First-principles data

Li2CaMgBrCl5 [P1] by r²SCAN → E_f -2.23 eV per atom
AgCuGa2SeSTe2 [P1] by BEEF-vdW → E_f -0.37 eV per atom
Rb3YCl6 [R-3] by LDA → E_f -2.48 eV per atom
Li2CdSnTe4 [I-42m] by LDA → E_f -0.48 eV per atom
PbZn3TeSe2S [Pm] by HSE06 → E_f -0.65 eV per atom
Co4SnSi7 [P-43m] by r²SCAN → E_f -0.27 eV per atom
KZn2Cd2As3 [R-3m] by SevenNet-l3i5 (machine-learned potential) → E_f -0.25 eV per atom
ScNiCu [Imma] by r²SCAN+rVV10 → E_f -0.36 eV per atom
orthorhombic CSi2Ge3 [Imm2] by PET-OMAD-S (machine-learned potential) → E_f 0.28 eV per atom
tetragonal CsNa2SbO4 [I-42m] by r²SCAN → E_f -1.71 eV per atom
tetragonal Zr3Zn2In [P4/mmm] by r²SCAN+SOC → E_f -0.33 eV per atom
hexagonal ScInO2 [P63/mmc] by MACE-MPA-0 (machine-learned potential) → E_f -2.46 eV per atom
hexagonal Ca3ZnAl3Ge2 [P-62m] by optB88-vdW (remark: doubtful: it includes the strain energy of another functional's geometry) → E_f -0.53 eV per atom
Mn3Rh [Pm-3m] by PET-OMat-S (machine-learned potential) → E_f -0.11 eV per atom
Fr2Cs6Te3Se [Fmm2] by r²SCAN → E_f -1.23 eV per atom
orthorhombic Sc2GeO5 [Cmc21] by r²SCAN → E_f -3.02 eV per atom